compound  symmetry  theory  electron effective mass [m_0]
Ag3Ga(PO4)2  C2/m  r²SCAN  0.51